compound; space group; functional; remark; result
Cu3Ag; P21/m, No. 11; r2SCAN; -; "ε″ (interband, 3 eV) 6.0; ε″ (interband, 5 eV) 4.6"
SnTe2; P21/m, No. 11; r2SCAN+rVV10; -; "nearest-neighbour bond length d(Sn–Te) 2.93 angstrom; closest Te–Te contact distance 3.02 angstrom"
Ag5TeO6; C2/m; r2SCAN; elastically unstable; calculated density 7.79 g cm⁻³
NpPd5Al2; I4/mmm, No. 139; r2SCAN; -; "nearest-neighbour bond length d(Pd–Al) 2.56 angstrom; nearest-neighbour bond length d(Np–Pd) 2.94 angstrom"